r²SCAN gives a Ga atom (bonded to 4 O; 3.23 Å from the defect) at interstitial H (charge +1; as a hydroxyl; nearest metals Zn at 2.4 Å, In at 2.6 Å, In at 2.9 Å, In at 3.1 Å and Ga at 3.2 Å) in low-density amorphous structure of InGaZnO4 at 5.24 grams per cubic centimetre (remark: not checked against measurements; a learned potential made the glass; without the cell's charged background, about 0.2 eV higher per unit of positive charge; with the core hole its sign may differ) a ΔEB(Ga 1s, initial state) with respect to the pristine-film Ga average of 0.41 eV and a change in the atom's initial-state Ga 1s binding energy on introducing the defect of 0.15 eV.